Task: estimate the r²SCAN+U result for perovskite-type MnSiO₃.
Answer: volumetric mass density 5.04 g/cm^3 and energy above the lowest-energy combination of other phases 203 meV/atom
When MnSiO3 (rhodonite, triclinic, P-1) is measured, the density is 3.72 g/cm³.

Q: What does r²SCAN+rVV10 give for monoclinic Mg(OH)₂·H₂O (P2₁, monoclinic)?
A: The mean atomic volume is 7.3 A^3/atom.

Q: What does r²SCAN give for tetragonal Cs₃NiO₄ (I4̄2m, tetragonal)?
A: The volumetric mass density is 4.76 g/cm^3 and the E_coh is 3.37 eV per atom.

Task: estimate the r²SCAN+U result for monoclinic TlFeCr₂O₈ (C2/m, monoclinic).
Answer: enthalpy of formation -1.62 eV per atom

Q: What does r²SCAN give for YbCoH3 (Pm-3m)?
A: The mean atomic volume is 8.6 A^3/atom.

Task: estimate the GGA-PBE result for monoclinic Rb₂LaUSe₄ (P2/m, monoclinic).
Answer: enthalpy of formation -1.50 eV per atom

Q: What does r²SCAN+rVV10 give for Cs4I3F (I-4m2)?
A: The total magnetic moment per atom is 0.00 μB per atom.

Q: What does r²SCAN give for Ag2UTcO6 (R-3)?
A: The maximum atomic magnetic moment μ_max is 1.60 μ_B, the saturation magnetisation μ_0M_s is 0.00 T and the energetic preference for ferromagnetism over the lowest-lying alternative ordering is -24 meV per magnetic atom.

Q: What does r²SCAN+rVV10 give for tetragonal K₂MgSiS₄ (I4̄2m, tetragonal)?
A: The volumetric mass density is 2.35 g/cm^3, the energy above the lowest-energy combination of other phases is 26 meV/atom and the E_coh is 3.98 eV per atom.

Task: estimate the r²SCAN result for hexagonal MnV₂N₃ (P6̄2m, hexagonal) (treated as non-magnetic).
Answer: volumetric mass density 6.70 g/cm^3, E_coh 5.39 eV per atom and N(EF) 0.671 per eV per atom

Task: estimate the r²SCAN with independent particles and HSE06's gap, at 589 nm result for monoclinic Cs₂ScAlS₄ (C2/c, monoclinic) (gap: HSE06, wavelength: 589, thickness: 500).
Answer: index of refraction at λ = 589 nm (if hν is below the direct bandgap) 2.03 and optical birefringence at λ = 589 nm (provided ħω is below the direct bandgap) 0.024

Task: estimate the r²SCAN result for monoclinic EuTaO₄ (P2/c, monoclinic).
Answer: enthalpy of formation -3.25 eV per atom

Task: estimate the GGA-PBE result for hexagonal PrRhIn (P6̄2m, hexagonal) (treated as non-magnetic).
Answer: mean atomic volume 23.2 A^3/atom

Task: estimate the GGA-PBE result for tetragonal Ti₂V₃Ir₂Al (P4̄m2, tetragonal).
Answer: mean atomic volume 14.5 A^3/atom

Task: estimate the r²SCAN+U result for monoclinic FeGaCl₆ (P2/c, monoclinic).
Answer: volumetric mass density 2.30 g/cm^3 and energy above the lowest-energy combination of other phases 13 meV/atom

Task: estimate the r²SCAN+rVV10 result for orthorhombic Eu₂IBrF₂ (Pmma, orthorhombic).
Answer: total magnetic moment per atom 2.33 μB per atom

Task: estimate the r²SCAN result for tetragonal MnZnAl (I4mm, tetragonal).
Answer: enthalpy of formation -0.14 eV per atom

Task: estimate the HSE result for monoclinic RbInTe₃ (P2₁/c, monoclinic).
Answer: computed energy band gap 1.72 eV

Q: What does HSE give for monoclinic CaAlSiN₃ (Pc, monoclinic)?
A: The computed energy band gap is 4.85 eV.
Experiment gives CaAlSiN3 (orthorhombic, Cmc21) a band gap of 4.91 eV.

Task: estimate the r²SCAN result for Mn3Fe3SiAs2 (P-62m).
Answer: maximum atomic magnetic moment μ_max 3.28 μ_B, saturation magnetisation μ_0M_s 1.44 T, absolute value of the spin polarization at EF 30 % and energetic preference for ferromagnetism over the lowest-lying alternative ordering 34 meV per magnetic atom

Q: What does HSE give for rhombohedral RbYTe₂ (R3̄m, rhombohedral)?
A: The computed smallest valence-to-conduction band separation at the same k-point is 3.00 eV.

Task: estimate the r²SCAN result for tetragonal NaBF₄ (P4̄, tetragonal).
Answer: total magnetic moment per atom 0.00 μB per atom

Q: What does r²SCAN+rVV10 give for NiCoO3 (R-3)?
A: The N(EF) is 0.362 per eV per atom.

Q: What does r²SCAN+U give for tetragonal Fe₂F₇ (I4/mmm, tetragonal)?
A: The enthalpy of formation is -2.30 eV per atom.

Task: estimate the r²SCAN+U result for rhombohedral Mg₃CoO₄ (R3̄m, rhombohedral) (remark: the magnetic order is undecided).
Answer: total magnetic moment per atom 0.38 μB per atom

Q: What does r²SCAN+rVV10 give for rhombohedral GeTe (R3̄m, rhombohedral)?
A: The compression modulus is 28 GPa.
Measurements on GeTe (R3m) find a bulk modulus of 49.9 GPa.

Q: What does r²SCAN give for rhombohedral Ac₃NS₃ (R3c, rhombohedral) (anion: N)?
A: The hydrolysis energy (forming NH₃) is -2.44 eV per H₂O.

Task: estimate the HSE result for trigonal CsBe₂F₅ (P31m, trigonal).
Answer: computed energy band gap 8.80 eV

Task: estimate the r²SCAN result for CeY2As3 (P-3m1).
Answer: mean atomic volume 25.8 A^3/atom

Task: estimate the r²SCAN result for trigonal CeMg₂C₂ (P3̄m1, trigonal).
Answer: modulus of rigidity (G) 79 GPa and E-modulus 193 GPa

Task: estimate the r²SCAN result for rhombohedral Th₂Pd₅In₄ (R3m, rhombohedral).
Answer: computed energy band gap 0.00 eV

Task: estimate the r²SCAN+rVV10 result for palmierite-type Ba₃Nb₂O₈.
Answer: computed energy band gap 5.23 eV